Relaxed structures from a DFT study of interstitial H at the Al core of the 30° Shockley partial in AlAs (F-43m)

They can include metastable forms and reference structures, such as a clean host or a free molecule. Learned potentials proposed many of the starting structures, and made any amorphous part.

The defect in the dipole's cell (Al288As288H, charge -1), relaxed in r2SCAN:
577
Lattice="21.4726 -19.6914 0.9582 20.3661 19.6914 -0.876 0 0 16.0645" pbc="T T T"
As 12.513 9.419 -0.377
Al 14.851 10.231 -0.254
Al 28.763 10.222 -0.305
As 17.215 6.142 -0.207
As 24.177 6.173 -0.193
Al 26.528 6.9 -0.173
Al 19.543 6.951 -0.175
As 19.512 9.411 -0.188
As 26.468 9.374 -0.227
Al 21.834 10.226 -0.181
As 14.877 12.694 -0.228
Al 17.21 13.511 -0.153
Al 24.151 13.493 -0.175
As 21.834 12.686 -0.146
As 17.276 15.971 -0.064
As 24.172 15.955 -0.099
Al 15.243 0.415 0.039
Al 19.608 16.807 -0.041
As 12.996 -0.462 0.126
Al 22.124 0.392 0.082
Al 26.898 -2.877 0.206
Al 13.017 -2.927 0.281
As 29.342 -6.952 0.382
As 31.69 -3.596 0.372
Al 10.742 -6.315 0.467
Al 31.669 -6.077 0.474
As 10.78 -3.901 0.472
As 8.401 -7.022 0.595
Al 6.104 -2.903 0.712
Al 34.042 -2.816 0.827
As 6.152 -0.429 0.852
Al 3.913 0.444 0.958
As 41.282 -0.421 1.065
Al 38.98 0.411 1.129
As 34.205 -0.373 1.225
As 4.236 2.888 1.207
Al 6.596 3.689 1.272
As 6.653 6.149 1.373
Al 34.532 3.747 1.48
As 34.583 6.198 1.514
As 32.226 3.021 1.645
Al 8.999 6.938 1.553
Al 11.346 10.269 1.608
As 11.438 2.818 1.664
As 13.706 6.139 1.707
Al 29.883 6.959 1.662
As 29.928 9.422 1.678
As 9.599 -0.617 1.758
Al 13.762 3.679 1.782
As 27.663 5.947 1.771
As 20.703 6.135 1.841
Al 23.023 6.949 1.832
Al 16.04 6.954 1.789
As 16.022 9.415 1.766
As 22.991 9.41 1.822
Al 18.351 10.229 1.819
Al 25.315 10.206 1.782
As 25.3 12.668 1.815
As 30.059 -0.418 1.924
H 27.52 1.416 1.934
As 18.453 2.86 1.889
As 25.236 2.973 1.881
Al 27.654 3.248 1.863
Al 20.775 3.677 1.899
As 18.365 12.69 1.856
Al 20.688 13.511 1.873
Al 23.061 16.802 1.937
As 23.441 -0.348 2.036
Al 25.922 0.613 1.966
As 20.741 15.972 1.959
As 16.311 -0.416 2.1
Al 11.789 0.403 2.054
Al 18.621 0.405 2.052
As 18.76 -16.816 2.209
Al 21.073 -15.985 2.17
As 21.142 -13.525 2.247
Al 21.149 -6.128 2.249
As 21.106 -3.67 2.178
Al 16.441 -2.873 2.209
Al 23.419 -2.796 2.179
Al 16.522 -12.689 2.309
Al 23.464 -12.704 2.255
As 16.533 -10.232 2.333
As 23.491 -10.244 2.282
Al 18.845 -9.414 2.286
Al 25.818 -9.426 2.324
As 18.831 -6.955 2.268
As 25.812 -6.968 2.295
As 14.141 -3.71 2.308
As 28.094 -3.684 2.267
Al 30.415 -2.812 2.305
Al 32.195 0.664 2.307
Al 14.177 -6.172 2.351
Al 28.139 -6.137 2.364
Al 9.566 -3.019 2.398
As 30.496 -10.277 2.467
Al 11.879 -9.469 2.467
As 11.877 -7.015 2.498
As 32.84 -6.945 2.513
Al 7.241 -6.212 2.614
Al 35.183 -6.156 2.727
As 7.255 -3.758 2.67
Al 7.503 0.414 2.737
As 35.24 -3.696 2.814
Al 37.592 -2.883 2.91
As 2.844 -0.423 2.975
Al 0.552 0.421 3.033
As 37.818 -0.429 3.113
Al 35.513 0.375 3.211
As 7.818 2.825 3.265
As 35.665 2.857 3.445
Al 33.425 6.997 3.541
Al 10.188 3.593 3.605
As 10.181 6.076 3.59
As 12.513 9.417 3.64
Al 31.152 3.842 3.695
As 31.098 6.27 3.66
Al 12.511 6.942 3.693
Al 26.531 6.91 3.725
Al 28.774 10.232 3.693
As 14.94 2.856 3.83
As 17.21 6.133 3.811
Al 19.539 6.948 3.844
As 19.514 9.41 3.829
As 26.475 9.384 3.772
Al 14.848 10.236 3.762
Al 21.837 10.228 3.833
As 14.868 12.701 3.79
Al 24.166 13.504 3.838
As 21.913 2.853 3.93
As 28.927 2.871 3.915
Al 17.275 3.674 3.878
Al 24.195 3.721 3.919
As 24.185 6.171 3.85
As 21.846 12.691 3.869
Al 17.202 13.513 3.866
As 24.22 15.972 3.914
As 19.824 -0.411 4.044
Al 22.148 0.392 3.977
Al 28.992 0.396 3.994
As 17.259 15.973 3.96
Al 19.589 16.806 3.979
As 26.705 -0.435 4.081
Al 15.089 0.407 4.074
As 22.223 -16.809 4.172
Al 17.597 -15.994 4.23
Al 24.552 -15.98 4.18
As 17.615 -3.692 4.212
As 24.577 -3.69 4.204
Al 19.924 -2.864 4.171
As 12.749 -0.43 4.19
As 17.667 -13.528 4.301
As 24.626 -13.521 4.266
Al 19.98 -12.703 4.263
Al 26.959 -12.704 4.329
As 20.001 -10.241 4.291
As 26.996 -10.24 4.346
Al 22.321 -9.421 4.286
As 15.357 -6.973 4.342
As 22.308 -6.963 4.265
Al 17.665 -6.148 4.277
Al 24.632 -6.141 4.287
Al 12.959 -2.886 4.301
Al 26.9 -2.865 4.252
As 13.07 -10.251 4.443
Al 15.374 -9.427 4.353
As 29.346 -6.945 4.396
As 31.707 -3.587 4.38
Al 29.331 -9.419 4.45
Al 10.688 -6.156 4.489
Al 31.675 -6.073 4.486
As 10.646 -3.662 4.502
As 8.394 -7.001 4.608
Al 6.176 -2.901 4.723
Al 34.082 -2.849 4.829
As 6.438 -0.434 4.817
Al 4.097 0.413 4.944
Al 32.285 0.664 4.896
As 41.215 -0.421 5.094
Al 38.917 0.415 5.164
As 4.267 2.871 5.213
As 34.43 -0.444 5.257
Al 6.613 3.678 5.271
As 6.662 6.142 5.377
Al 34.574 3.753 5.483
As 34.592 6.203 5.531
Al 9.004 6.938 5.562
Al 11.346 10.27 5.623
As 11.394 2.788 5.704
As 32.294 2.997 5.664
As 13.693 6.12 5.727
Al 29.942 7.01 5.688
As 29.933 9.458 5.697
Al 13.739 3.654 5.808
Al 27.708 3.7 5.846
As 27.647 6.157 5.782
Al 16.03 6.945 5.804
As 16.018 9.408 5.779
As 22.987 9.417 5.843
Al 18.349 10.225 5.833
Al 25.312 10.198 5.788
As 25.296 12.659 5.833
As 18.448 2.861 5.907
As 25.403 2.866 5.896
Al 20.764 3.674 5.921
As 20.705 6.135 5.858
Al 23.022 6.962 5.851
As 18.366 12.687 5.867
Al 20.69 13.511 5.884
Al 23.066 16.807 5.937
As 16.335 -0.42 6.05
As 30.299 -0.374 5.979
Al 18.639 0.408 6.024
Al 25.529 0.403 6.031
As 20.747 15.972 5.964
As 23.229 -0.419 6.057
As 18.745 -16.814 6.225
Al 21.062 -15.983 6.187
As 21.081 -3.688 6.199
Al 16.444 -2.876 6.206
Al 23.401 -2.868 6.195
As 21.138 -13.522 6.264
Al 16.529 -12.686 6.325
Al 23.46 -12.696 6.272
As 23.492 -10.236 6.297
Al 18.845 -9.417 6.305
Al 25.821 -9.417 6.342
As 18.823 -6.96 6.29
As 25.821 -6.957 6.309
Al 21.14 -6.142 6.267
As 14.144 -3.714 6.285
As 28.132 -3.672 6.285
Al 30.46 -2.795 6.325
Al 11.658 0.388 6.271
As 16.533 -10.23 6.355
Al 11.89 -9.46 6.449
As 11.883 -7.01 6.444
Al 14.185 -6.173 6.35
Al 28.154 -6.13 6.383
As 30.497 -10.277 6.48
As 32.837 -6.945 6.529
Al 7.236 -6.225 6.64
Al 9.538 -3.015 6.634
As 7.233 -3.775 6.723
Al 35.179 -6.155 6.754
As 35.229 -3.695 6.856
Al 37.579 -2.877 6.937
As 2.873 -0.415 6.919
Al 0.574 0.421 7.001
Al 7.369 0.439 6.96
As 37.773 -0.419 7.174
As 9.541 -0.608 7.257
Al 35.47 0.433 7.302
As 7.779 2.859 7.303
As 35.671 2.892 7.479
Al 10.164 3.61 7.635
As 10.172 6.087 7.608
Al 33.422 7 7.556
Al 31.119 3.756 7.668
As 31.108 6.209 7.67
Al 12.507 6.944 7.708
As 12.513 9.418 7.654
Al 28.768 10.23 7.719
As 14.959 2.858 7.844
As 28.852 2.882 7.848
As 17.213 6.143 7.826
Al 26.495 6.946 7.8
As 19.511 9.412 7.846
As 26.462 9.404 7.799
Al 14.85 10.231 7.777
As 14.878 12.693 7.803
Al 29.037 0.431 7.915
As 21.94 2.858 7.936
Al 17.279 3.687 7.894
Al 24.255 3.675 7.905
As 24.18 6.135 7.856
Al 19.54 6.953 7.857
Al 21.832 10.23 7.853
As 21.833 12.689 7.888
Al 17.21 13.512 7.878
Al 24.151 13.493 7.853
As 24.173 15.955 7.932
As 26.731 -0.408 8.029
As 17.277 15.971 7.968
Al 19.609 16.808 7.99
As 19.759 -0.414 8.075
Al 15.243 0.416 8.065
Al 22.071 0.4 8.051
As 22.229 -16.81 8.178
Al 24.559 -15.983 8.184
As 17.592 -3.689 8.231
As 24.587 -3.687 8.224
Al 19.906 -2.869 8.193
As 12.996 -0.461 8.156
Al 17.61 -15.987 8.257
As 17.671 -13.523 8.32
As 24.629 -13.523 8.273
Al 19.983 -12.701 8.282
Al 26.964 -12.715 8.339
As 20.005 -10.241 8.308
Al 22.325 -9.42 8.304
As 22.313 -6.962 8.281
Al 17.652 -6.147 8.295
Al 24.638 -6.143 8.303
Al 13.018 -2.926 8.312
Al 26.913 -2.856 8.251
As 26.996 -10.249 8.359
Al 15.361 -9.425 8.37
As 15.339 -6.967 8.362
As 29.344 -6.955 8.415
As 31.698 -3.605 8.407
As 13.048 -10.233 8.459
Al 29.331 -9.428 8.466
Al 10.744 -6.312 8.498
Al 31.673 -6.085 8.508
As 10.78 -3.899 8.504
As 8.401 -7.016 8.627
Al 6.104 -2.904 8.744
Al 34.049 -2.821 8.859
As 6.152 -0.429 8.884
Al 3.912 0.444 8.99
As 41.283 -0.42 9.097
Al 38.982 0.412 9.161
As 4.236 2.887 9.239
As 34.217 -0.377 9.255
Al 6.595 3.688 9.304
As 6.653 6.148 9.405
Al 34.543 3.747 9.511
As 34.584 6.197 9.546
Al 8.999 6.935 9.585
Al 11.348 10.264 9.64
As 11.436 2.817 9.696
As 32.237 3.02 9.67
As 13.704 6.139 9.74
Al 29.95 7 9.693
As 29.936 9.449 9.71
As 9.6 -0.616 9.79
Al 13.758 3.679 9.815
As 27.657 6.142 9.805
Al 16.037 6.956 9.821
As 16.02 9.416 9.798
Al 25.306 10.216 9.816
As 25.299 12.674 9.848
As 18.453 2.863 9.921
As 25.413 2.862 9.922
Al 20.775 3.677 9.932
Al 27.722 3.678 9.869
As 20.702 6.136 9.873
Al 23.023 6.947 9.863
As 22.989 9.408 9.854
Al 18.349 10.231 9.851
As 18.364 12.692 9.888
Al 20.686 13.515 9.905
As 30.085 -0.433 9.954
Al 25.565 0.405 10.024
As 20.74 15.975 9.992
Al 23.062 16.801 9.969
As 16.304 -0.415 10.131
As 23.255 -0.417 10.066
Al 11.79 0.403 10.086
Al 18.608 0.41 10.082
As 18.763 -16.816 10.243
Al 21.075 -15.985 10.203
As 21.082 -3.689 10.211
Al 16.44 -2.872 10.241
Al 23.402 -2.87 10.212
As 21.143 -13.525 10.28
Al 16.524 -12.691 10.341
Al 23.465 -12.704 10.287
As 23.491 -10.244 10.314
Al 18.843 -9.42 10.318
As 18.824 -6.962 10.3
As 25.813 -6.968 10.327
Al 21.141 -6.144 10.281
As 14.141 -3.708 10.34
As 28.101 -3.689 10.302
Al 30.425 -2.832 10.34
Al 32.217 0.667 10.335
As 16.53 -10.234 10.365
Al 25.818 -9.427 10.357
Al 14.18 -6.168 10.383
Al 28.142 -6.145 10.397
Al 9.566 -3.018 10.43
As 30.497 -10.281 10.499
Al 11.891 -9.457 10.499
As 11.88 -7.006 10.53
As 32.844 -6.952 10.545
Al 7.241 -6.21 10.647
As 7.256 -3.757 10.702
Al 35.186 -6.159 10.76
As 35.244 -3.699 10.847
Al 7.503 0.414 10.77
Al 37.596 -2.884 10.942
As 2.845 -0.424 11.008
As 37.822 -0.43 11.146
Al 0.553 0.42 11.066
Al 35.518 0.373 11.246
As 7.817 2.825 11.298
As 35.667 2.855 11.479
Al 10.187 3.592 11.638
As 10.18 6.075 11.623
Al 33.427 6.99 11.576
Al 31.14 3.816 11.714
As 31.099 6.252 11.699
Al 12.51 6.941 11.726
As 12.513 9.416 11.673
Al 28.778 10.238 11.736
As 17.207 6.134 11.842
Al 26.501 6.953 11.821
As 26.469 9.413 11.814
Al 14.847 10.235 11.796
As 14.869 12.7 11.823
As 14.937 2.856 11.861
As 21.941 2.86 11.948
As 28.884 2.854 11.86
Al 17.269 3.675 11.909
Al 24.253 3.678 11.926
As 24.185 6.139 11.868
Al 19.536 6.95 11.876
As 19.512 9.411 11.86
Al 21.834 10.234 11.863
As 21.845 12.695 11.9
Al 17.202 13.513 11.899
Al 24.166 13.504 11.875
As 24.22 15.972 11.948
Al 28.998 0.375 12.001
As 17.259 15.973 11.994
Al 19.589 16.806 12.012
As 19.791 -0.418 12.083
As 26.689 -0.419 12.058
Al 15.09 0.408 12.111
Al 22.091 0.404 12.066
As 22.223 -16.81 12.205
Al 24.552 -15.981 12.213
As 17.609 -3.696 12.245
As 24.576 -3.694 12.244
Al 19.917 -2.873 12.212
As 12.75 -0.429 12.223
Al 17.599 -15.995 12.264
As 17.667 -13.529 12.334
As 24.626 -13.522 12.298
Al 19.98 -12.705 12.296
As 20 -10.243 12.324
Al 22.321 -9.423 12.319
As 22.307 -6.965 12.298
Al 17.662 -6.152 12.31
Al 24.633 -6.149 12.322
Al 12.96 -2.885 12.335
Al 26.9 -2.865 12.277
Al 26.959 -12.706 12.362
As 26.995 -10.242 12.378
Al 15.372 -9.431 12.386
As 15.354 -6.976 12.375
As 29.349 -6.954 12.426
As 31.713 -3.599 12.411
As 13.067 -10.257 12.476
Al 29.332 -9.426 12.481
Al 10.689 -6.153 12.523
Al 31.679 -6.082 12.518
As 10.647 -3.66 12.535
As 8.394 -6.997 12.642
Al 6.176 -2.902 12.756
Al 34.086 -2.853 12.861
As 6.439 -0.434 12.85
Al 32.287 0.659 12.921
Al 4.097 0.413 12.977
As 41.215 -0.421 13.127
Al 38.917 0.414 13.199
As 4.267 2.87 13.246
As 34.43 -0.447 13.289
Al 6.613 3.678 13.304
As 6.662 6.141 13.409
Al 34.564 3.75 13.511
As 34.589 6.2 13.567
Al 9.004 6.937 13.595
As 11.394 2.788 13.737
As 32.281 2.99 13.692
Al 29.942 7.003 13.727
As 29.932 9.453 13.733
Al 11.346 10.269 13.656
Al 13.739 3.654 13.841
Al 27.706 3.685 13.848
As 13.693 6.12 13.76
As 27.649 6.146 13.823
Al 16.03 6.945 13.837
As 16.018 9.407 13.812
Al 25.312 10.198 13.842
As 18.448 2.86 13.93
As 25.398 2.864 13.94
Al 20.764 3.674 13.942
As 20.705 6.135 13.886
Al 23.02 6.964 13.87
As 22.985 9.418 13.864
Al 18.348 10.225 13.866
As 18.366 12.687 13.9
As 25.296 12.659 13.871
Al 20.689 13.511 13.917
As 30.294 -0.377 13.987
Al 25.513 0.399 14.036
As 20.746 15.972 13.997
Al 23.066 16.807 13.97
As 16.335 -0.421 14.089
As 23.217 -0.42 14.097
Al 18.639 0.408 14.079
Al 21.061 -15.984 14.221
As 21.078 -3.69 14.235
Al 16.443 -2.877 14.243
Al 23.397 -2.87 14.236
As 18.744 -16.815 14.26
As 21.137 -13.523 14.297
Al 23.459 -12.697 14.304
As 23.491 -10.238 14.33
Al 18.843 -9.419 14.338
As 18.821 -6.962 14.322
As 25.82 -6.96 14.344
Al 21.138 -6.145 14.302
As 14.144 -3.715 14.319
As 28.13 -3.681 14.307
Al 30.456 -2.799 14.344
Al 11.658 0.388 14.305
Al 16.526 -12.689 14.358
As 16.531 -10.233 14.388
Al 25.82 -9.42 14.375
Al 14.185 -6.174 14.384
Al 28.155 -6.137 14.408
As 30.497 -10.278 14.513
Al 11.888 -9.462 14.483
As 11.883 -7.013 14.477
As 32.837 -6.946 14.564
Al 7.236 -6.225 14.676
Al 9.538 -3.016 14.668
Al 35.179 -6.156 14.787
As 7.233 -3.775 14.757
As 35.228 -3.696 14.891
Al 37.578 -2.877 14.971
As 2.873 -0.415 14.952
Al 0.573 0.421 15.034
Al 7.37 0.439 14.993
As 37.769 -0.418 15.207
As 9.541 -0.608 15.29
Al 35.464 0.433 15.338
As 7.78 2.859 15.335
As 35.661 2.892 15.51
As 10.172 6.088 15.641
Al 33.413 6.998 15.592
Al 10.165 3.61 15.668
Al 31.111 3.756 15.702
As 31.102 6.208 15.711
Al 12.507 6.945 15.742
As 28.862 2.862 15.823
Al 29.004 0.419 15.922
As 14.963 2.858 15.875
Al 17.285 3.685 15.925
Al 24.193 3.727 15.906
As 26.721 -0.461 15.972
As 21.912 2.849 15.953
As 19.79 -0.408 16.118
As 22.229 -16.81 16.211
Al 24.559 -15.983 16.216
Al 19.911 -2.862 16.235
Al 17.602 -15.988 16.289
As 24.629 -13.523 16.305
Al 19.981 -12.703 16.314
As 20.003 -10.242 16.34
Al 22.322 -9.422 16.337
As 22.309 -6.966 16.314
Al 17.653 -6.145 16.329
Al 24.632 -6.145 16.338
As 17.597 -3.687 16.265
As 24.574 -3.695 16.262
As 17.669 -13.524 16.353
Al 26.964 -12.715 16.371
As 26.996 -10.249 16.392
Al 15.36 -9.426 16.404
As 15.339 -6.967 16.395
As 13.046 -10.235 16.493
Al 29.33 -9.425 16.498
